| crystal | method | distance to the nearest Al atom (at the step's foot) [Å] | magnitude of its Hirshfeld spin moment (at the step's foot) [μB] |
|---|---|---|---|
| a single Zn adatom at an A step (with a square microfacet) of Al(111) | r²SCAN+rVV10 | 2.59 | 0.00 |